Calculated properties

GdPtGe (space group #187) by DFT (r2SCAN) => volume per atom 20.3 Å^3/atom
La$_{2}$AlO$_{3}$N (space group #107) by r2SCAN+D4 => ΔH$_{f}$ -3.11 eV per atom
aluminum trifluoride (space group #136) by DFT-PBEsol => net spin moment 0.00 Bohr magnetons per atom
Ti$_{5}$As$_{6}$ (space group #12) by DFT (r2SCAN) => computed band gap E$_{g}$ 0.00 eV